First-principles data

According to r²SCAN, CoNi2RhAl4 (space group Pmmm, #47) has an E_f of -0.7 eV/atom. At the r²SCAN level, Mg4Zn3O7 (space group I4/mmm, #139) shows an E_f of -2.4 eV/atom. According to PET-MAD-S 1.6 (machine-learned potential), NaScIn2Cl6 (space group R3, #146) has an E_f of -1.8 eV/atom. According to GGA-PBEsol, NaSbS2 (space group R3m, #160) has an E_f of -0.7 eV/atom.